Calculated properties

[HSE06 + SOC] YIrGe2 in Immm: undoped Seebeck coefficient α at 300 K (scattering rate ∝ DOS) = -15 μV/K, undoped Seebeck coefficient α at 600 K (scattering rate ∝ DOS) = -15 μV/K, undoped Seebeck coefficient α at 900 K (scattering rate ∝ DOS) = -13 μV/K
[r2SCAN + SOC] α-cristobalite aluminum orthophosphate, electron carriers: max. power factor/τ (T = 300 K) = 3.1 ×10¹⁰ W/(m K² s), max. power factor/τ (T = 600 K) = 8.6 ×10¹⁰ W/(m K² s), max. power factor/τ (T = 900 K) = 16 ×10¹⁰ W/(m K² s)
[DFT (r2SCAN)] Ca2MgP2 in Cmc2_1: per cent change in a-axis length for a unit-cell volume change of 1 per cent = 0.22, relative change in lattice constant b (%) for a volume expansion of 1% = 0.29, % change in c per 1% change in cell volume = 0.50
[DFT (r2SCAN)] BiAlF6 in R-3: energy above the ground-state hull = 52 meV atom⁻¹, cohesive energy (E_coh) = 4.58 eV/atom, calculated density = 5.25 g/cm3, ΔHf (incl. SOC) = -3.110 eV/atom